Calculated properties

TaWCr$_{2}$ in Fm-3m was studied in r²SCAN, where its mean atomic volume equals 14.1 Å^3/atom.

W$_{2}$NiCuAl$_{4}$ in Pmmm was studied in PET-OMat-S (machine-learned potential), where its mean atomic volume equals 14.1 Å^3/atom.

MgZn3Ag2F10 in Cm was studied in GGA-PBEsol, where its mean atomic volume equals 12.8 Å^3/atom.

Within SevenNet-l3i5 (machine-learned potential), Mg$_{5}$CdS$_{6}$ in C2/m is found to have a mean atomic volume of 18.5 Å^3/atom.

Within r2SCAN+D3(BJ), CaPdAgSi$_{2}$ in I-4m2 is found to have a mean atomic volume of 17.8 Å^3/atom.

Sc$_{2}$Fe$_{3}$Al in P6$_{3}$/mmc was studied in GGA-PBEsol, where its mean atomic volume equals 14.1 Å^3/atom.

Within r²SCAN, Mg$_{2}$Zn$_{2}$S$_{3}$Se in P4/mmm is found to have a mean atomic volume of 17.6 Å^3/atom.

Within MACE-MPA-0 (machine-learned potential), In$_{3}$Ga$_{2}$P$_{2}$As$_{3}$ in Cm is found to have a mean atomic volume of 26.2 Å^3/atom.

Hf$_{6}$C$_{3}$O$_{2}$ in C2/m was studied in MACE-MPA-0 (machine-learned potential), where its mean atomic volume equals 13.2 Å^3/atom.

Sc$_{4}$Pd$_{4}$SnPb in P4/m was studied in SevenNet-0 (machine-learned potential), where its mean atomic volume equals 19.8 Å^3/atom.

Co$_{4}$NiAl$_{3}$ in R3m was studied in r²SCAN (remark: doubtful), where its mean atomic volume equals 12.1 Å^3/atom.

Within r²SCAN, SrAuZn2Ga in Fmm2 is found to have a mean atomic volume of 20.7 Å^3/atom.